Computed values

We ran optB88-vdW//rev-vdW-DF2 on splitting of Mo(C6H6)2* into Mo(C6H6)* and C6H6* on the (110) face of molybdenum with preadsorbed hydrogen at 11.4 × 10¹⁴ cm⁻² (lateral cell area: 1.75 nm²) (remark: the same calculation in rev-vdW-DF2 missed its lab check on clean surfaces' barriers; the clean surface's value is doubtful; DFT didn't follow the whole path; it binds differently on the clean surface) and found that its transition-state energy relative to that on the clean surface, both referenced to the gas phase is 1.37 eV.
When the loss of one H atom from adsorbed CH2 to the Ir(111) surface, leaving CH* and H*, at a carbon precoverage of 3.9 atoms per nm² (lateral cell area: 1.03 nm²) is calculated with r²SCAN+rVV10//rev-vdW-DF2 (remark: the same calculation in rev-vdW-DF2 missed its lab check on clean surfaces' barriers; the search may have missed a lower arrangement of the layer; the clean surface's value is doubtful; the top lies below the separated reactants or products), the transition-state energy relative to that on the clean surface, both referenced to the gas phase is 0.22 eV.
When splitting of Rh(CH2CHCH2)3* into Rh(CH2CHCH2)2* and CH2CHCH2* on the (111) face of rhodium with preadsorbed hydrogen at 5.1 × 10¹⁴ cm⁻² (lateral cell area: 1.57 nm²) is calculated with r²SCAN+rVV10//rev-vdW-DF2 (remark: the same calculation in rev-vdW-DF2 missed its lab check on clean surfaces' barriers; the clean surface was searched harder than the layer; only an estimate, as no saddle converged; the slab's lower magnetic state isn't used; the clean surface's value is doubtful), the transition-state energy relative to that on the clean surface, both referenced to the gas phase is -0.01 eV.
We ran optB88-vdW//rev-vdW-DF2 on the reaction CH3CH(CH3)OH* → CH3CH(CH3)O* + H* on Ru(0001) precovered with 1.9 (EtCp) per nm² (1.59 nm² cell) (remark: the same calculation in rev-vdW-DF2 missed its lab check on clean surfaces' barriers; the clean surface's cell may differ in width) and found that its transition-state energy relative to that on the clean surface, both referenced to the gas phase is -0.18 eV.